Simulation summary

Compound; Space group; System; Method; Remark; Result
a-In-Zn-O (cation ratio In:Zn = 1:1); -; "O atom (neighbours Zn at 1.92 Å (which has 4 O), Zn at 1.95 Å (4 O), Zn at 1.97 Å (3 O), In at 2.28 Å (6 O); 3.37 Å from the defect) at an O vacancy (charge +1; the missing O was bonded to 1 In and 2 Zn; nearest metals Zn at 1.7 Å, Zn at 2.0 Å, In at 2.4 Å, In at 3.4 Å and Zn at 3.6 Å)"; HSE06 on r2SCAN geometries; "not checked against measurements; a learned potential made the glass; the structure isn't a minimum in HSE06; it may ionize in a larger cell; this form is never the stable one in HSE06"; "isotropic ¹⁷O hyperfine coupling -41.2 MHz; principal ¹⁷O hyperfine value (smallest in size) -32.0 MHz; principal ¹⁷O hyperfine value (middle in size) -32.2 MHz; principal ¹⁷O hyperfine value (largest in size) -59.4 MHz"
the gas-phase oxidative addition Ru(cymene) + NH3 → RuH(cymene)(NH2); -; cymene: p-cymene; transition-state theory with Eckart tunneling on PW6B95-D3(BJ)//ωB97X-D3(BJ) (ωB97X-V for some structures); "the same calculation in ωB97M-V missed its lab check on rates; needs a change of spin, so may be far slower; may be far slower at low pressure"; "log10 of the rate constant in cm³ molecule⁻¹ s⁻¹ (100 °C, triplet path, high-pressure limit) -15.2; log10 of the rate constant in cm³ molecule⁻¹ s⁻¹ (200 °C, triplet path, high-pressure limit) -14.8; log10 of the rate constant in cm³ molecule⁻¹ s⁻¹ (300 °C, triplet path, high-pressure limit) -14.6; log10 of the rate constant in cm³ molecule⁻¹ s⁻¹ (400 °C, triplet path, high-pressure limit) -14.3"
aqueous ligand exchange [Ga(H2O)6]³⁺ + C2H2O2S²⁻ → [Ga(C2H2O2S)(H2O)4]⁺ + 2 H2O; -; ligand, in any protonation state: thioglycolate; ωB97M-V/SMD//B3LYP-D4 with 12 explicit outer waters plus a DLPNO-CCSD(T) correction found without them; "the same calculation in ωB97M-V/SMD missed its lab check; the method's mean absolute error on like measurements is 2.3 log units"; log10 of the binding constant at 25 °C 17.5
reaction [MoO4]²⁻ + C9H7NO ⇌ [MoO3(C9H6NO)(OH)]²⁻ in aqueous solution; -; ligand, in any protonation state: 8-hydroxyquinolinate; r2SCAN-D4/SMD//B3LYP-D4 with 12 explicit outer waters; not checked against measurements, and ωB97M-V/SMD's mean absolute error on binding constants is 1.8 log units; log10 of the equilibrium constant at 25 °C -0.9
Mo(110)/a-Al2O3/Mo(110) stack with 6.2 extra O atoms per nm²; -; "Mo atom (bonded to 1 H at 1.89 Å, 1 O at 2.14 Å and 6 Mo at 2.61 to 3.21 Å; bonded to the added H; in the electrode's outer plane) at interstitial H (1.1 Å outside the electrode's outer plane) in a stack"; LAK ΔSCF on r2SCAN geometries; "atoms' shifts narrowly missed their lab check; one small model of the interface; the stack has a lower, rebuilt form"; core-level Mo 3d binding-energy shift (relative to the same atom without the defect) 0.11 eV
dehydrated a-SiO2 (strained, exposed Si sites, 1.4 free OH nm⁻²); -; "surface O atom (bonded to Si, and to Hf of the adsorbate; 0.2 Å below the adsorbate-free surface's top heavy atom) beside the adsorbed product of the step O-H* + HfCl4 → O-HfCl3* + HCl, surface concentration Γ = 0.69 nm⁻²"; PBEsol ΔSCF on r2SCAN+rVV10 geometries; "its lab check passed, but had no case like this; one small patch, and a learned potential made the glass; the surface is metastable, as it has a lower form; the product may have lower forms"; "core-level O 1s binding energy (from the vacuum level of the adsorbate-free surface, calibrated to one measured line) 537.67 eV; core-level O 1s binding-energy shift (relative to the substrate's own line) -0.51 eV"
reaction Mo(C6H6)* → Mo(cyclo[CCHCHCHCHCH])* + H* on Si-terminated tetragonal MoSi2(112) precovered with 9.7 Si per nm²; -; in-plane cell area 1.24 nm²; RPBE//rev-vdW-DF2; "this method puts whole depositions too far uphill; the surface itself rearranges; the layer rearranges into a lower form than its reference; the layer has a lower arrangement that the search missed"; reaction energy (each species adsorbed separately) 0.12 eV
a-In-Zn-O (cation ratio In:Zn = 1:2); -; "O atom (of a hydroxyl; neighbours Zn at 1.99 Å (which has 4 O), Zn at 2.13 Å (4 O), In at 2.29 Å (6 O); H at 0.989 Å; 0.99 Å from the defect) at interstitial H (charge +1; as a hydroxyl; nearest metals Zn at 2.5 Å, Zn at 2.5 Å, In at 2.7 Å, In at 2.9 Å and Zn at 3.1 Å)"; LAK on r2SCAN geometries; "such values missed their lab check; a learned potential made the glass; includes a lasting rearrangement of the glass; the sign means little, as η is near 1"; "quadrupole coupling C_Q of ¹⁷O -4.94 MHz; field-gradient asymmetry η 0.80"
Al3Pd5; Pbam; r2SCAN-relaxed structure, c < a < b; r²SCAN; -; "product ρλ of resistivity and mean free path (constant mean free path, along a) 20.2 ×10⁻¹⁶ Ω m²; product ρλ of resistivity and mean free path (constant mean free path, along b) 17.8 ×10⁻¹⁶ Ω m²; product ρλ of resistivity and mean free path (constant mean free path, along c) 15.1 ×10⁻¹⁶ Ω m²; product ρλ of resistivity and mean free path (constant mean free path, from the conductivity's mean over directions) 17.4 ×10⁻¹⁶ Ω m²"
bare Ir(111); -; "surface Ir atom (bonded to 9 Ir, and to Mg of the adsorbate; level with the adsorbate-free surface's top heavy atom; one of 2 alike) beside intact adsorbed MgCp2, coverage 0.98 per nm²"; r2SCAN on r2SCAN+rVV10 geometries; partly dissociated, with a bond stretched by over 18%; "Bader charge of Ir (ground state) -0.36 e; Bader charge of Ir (with the core hole, counting its charge) -0.48 e"
fourth transition state in the aqueous cleavage of the Si-N bond of SiH2(NH2)-NHSiH3 (a cluster model of hydrogen-rich nitride or polysilazane) by F⁻; -; "3 further explicit waters, etchant at 1 mol/L, associative path; at this point: H transfer"; B3LYP-D4/C-PCM; -; "Si-N distance (bond to the leaving group) 1.961 Å; magnitude of the imaginary frequency 949 cm-1"
amorphous multicomponent oxide with In, Ga and Zn cations in a mole ratio of 4:1:1; -; "In atom (neighbours O at 2.08, 2.11, 2.17, 2.21 and 2.25 Å; nearest metal Zn at 3.15 Å; 2.44 Å from the defect) at an O vacancy (charge +2; the missing O was bonded to 3 In and 1 Zn; nearest metals Zn at 2.1 Å, In at 2.4 Å, In at 2.7 Å, In at 2.8 Å and Ga at 3.2 Å)"; LAK ΔSCF on r2SCAN geometries; "not checked against measurements; a learned potential made the glass; includes a lasting rearrangement of the glass; without the cell's charged background, about 0.2 eV higher per unit of positive charge"; core-level In 3d binding-energy shift (relative to its element's mean in the defect-free film) 0.62 eV
native oxide of Co metal (wurtzite CoO(0001) model, 5.7 bridging OH groups per nm²); -; "reaction [C2H3O2]* + Ru(tmm)(CO)3 → [C2H3O2]Ru(tmm)(CO)2* + CO (Ru(tmm)(CO)3 = tricarbonyl(trimethylenemethane)ruthenium) at a full inhibitor layer of acetic acid (bound by AcOH + OH* → C2H3O2* + H2O; 5.7 per nm²), A = 1.40 nm² per cell"; r2SCAN+rVV10; an unconfirmed saddle; "reacting Ru-O distance at the transition state 2.75 Å; reacting Ru-C distance at the transition state 2.76 Å"
bare TiN(100) slab; -; "reaction Ru(tmm)(CO)3 → Ru(tmm)(CO)2* + CO* (Ru(tmm)(CO)3 = tricarbonyl(trimethylenemethane)ruthenium) at a full inhibitor layer of methanethiol (bound by MeSH → CH3S* + ½ H2; 6.2 per nm²), less one molecule per cell,, 1.78 nm² supercell, gas pressure 10 Pa"; transition-state theory on r2SCAN+rVV10; "not checked against measurements; an unconfirmed saddle; other bonds change too; with estimated vibrations"; "log10 of the net rate per site in s⁻¹, ignoring competing reactions (150 °C) -27.5; log10 of the net rate per site in s⁻¹, ignoring competing reactions (250 °C) -22.7; log10 of the net rate per site in s⁻¹, ignoring competing reactions (350 °C) -19.8"
clean Si(001)-(2×1) surface with one C substituted just below the reaction site; -; reaction SiH3CH3(g) → SiH2CH3* + H* (dissociative adsorption) at the two atoms of one dimer (bare Si and bare Si), A = 2.36 nm² per surface cell; RPBE//r2SCAN+rVV10; not checked against measurements; "adsorption energy before reaction (negative if bound) -0.05 eV; reaction energy (from the separated reactants to the product) -1.81 eV"
CCHCHCHC* → CCHCHCC* + H* on Cu(111); -; -; RPBE//rev-vdW-DF2; not checked against measurements; reaction energy (each species adsorbed separately) 0.75 eV